Computed values

According to DD-r²SCAN, a Se_O center in monoclinic HfO₂ (P2₁/c) (on the O site with 3 Hf neighbours at a mean 2.08 Å, net spin 0 μB at charge +6 and 1 μB at charge +5, in a metastable form at charge +5) (remark: it has rearranged away from the named sites; one charge is never the lowest (negative U); an unsure charge correction; the host also self-traps holes; such values missed their lab check) has a vertical photoionization energy (hole release from charge +6) of 3.76 eV.